Compound; Symmetry; System; Theory; Remark; top zone-centre optical mode [1/cm]
AgBa2Br5; #15; in the AgPb2Br5 lattice; DFT (r2SCAN); without LO-TO splitting; 160
CaPY2; #166; -; MACE-MPA-0 (machine-learned potential); without LO-TO splitting; 305
AlCs2F6Rb; #148; in the Cs2RbRhF6 lattice; DFT (PBEsol); without LO-TO splitting; 521
CdKSb; #194; -; DFT (r2SCAN); without LO-TO splitting; 167
CoGeNiSi; #31; -; PET-OMat-S (machine-learned potential); without LO-TO splitting; 385
Ca3Al2Te6; R3; -2% biaxial strain in the (0001) plane; DFT (PBEsol); without LO-TO splitting; 332
AlAs2Ga2P; #156; -0.75% biaxial strain parallel to (0001); DFT (PBEsol); without LO-TO splitting; 419
Ba3OS4Sn; #160; -; hybrid DFT (HSE06); "doubtful: two programs disagree under PBEsol; without LO-TO splitting"; 601